a-Al$_{2}$O$_{3}$ (7.2 OH/nm²), reaction [C2H3O2]* + WF6 → F* + [C2H3O2]WF5* at a full inhibitor layer of acetic acid (bound by AcOH + OH* → C2H3O2* + H2O; 5.4 per nm²), less one molecule per cell,, slab cell with a surface area of 1.11 nm² by r2SCAN+rVV10 (remark: one patch of a glass that a learned potential made; the reference layer relaxed to a lower form; the slab has a lower form) -> length of the reacting W–O bond in the transition-state structure 1.91 Å, length of the reacting F–Al bond in the transition-state structure 1.74 Å, length of the reacting W–F bond in the transition-state structure 2.51 Å, length of the reacting O–Al bond in the transition-state structure 3.94 Å